Task: estimate the r2SCAN result for HfFeAs (space group Pnma).
Answer: mass density 11.04 g/cc, energy above the lowest-energy combination of other phases 103 meV per atom, crystal binding energy relative to isolated atoms 5.30 eV atom⁻¹ and density of states at the Fermi level 0.39 per eV per atom

Task: estimate the PBE result for CsHg (space group P1̄).
Answer: mass density 5.26 g/cc, energy above the lowest-energy combination of other phases -36 meV per atom, crystal binding energy relative to isolated atoms 0.69 eV atom⁻¹ and density of states at the Fermi level 0.65 per eV per atom
In the lab, it shows a density of 5.91 g/cm³ (KHg type, triclinic).

Q: What does r²SCAN0 give for Cd₂ZrF₈ (space group I4̄2m)?
A: The magnetic moment is 0.00 Bohr magnetons per atom.

Task: estimate the r²SCAN+rVV10 result for Li₂CuN (space group Pnma).
Answer: mass density 3.62 g/cc, energy above the lowest-energy combination of other phases 17 meV per atom and crystal binding energy relative to isolated atoms 3.40 eV atom⁻¹

Q: What does r²SCAN+U give for RbNiF₄ (space group P6̄2m)?
A: The magnetic moment is 0.00 Bohr magnetons per atom.

Task: estimate the HSE06 result for Rh₂IrSb₃Te₃ (space group P2₁).
Answer: calculated E_g^dir 0.74 eV

Task: estimate the derived from the RPA on formation and cohesion (on PBEsol's orbitals) result for CsCl-type LaIn (space group Pm-3m).
Answer: compound formation energy per indium atom in the random phase approximation -1.12 eV

Task: estimate the r²SCAN+U result for Y2CrO5 (space group Pnma).
Answer: ΔE_f -3.28 eV atom⁻¹